Calculated properties

compound, symmetry, system, functional, remark, energy relative to the Imma order [meV/atom]
MgSnO2, Imma, Imm2 ordering, TPSS, doubtful: it includes the strain energy of another functional's geometry, 0.002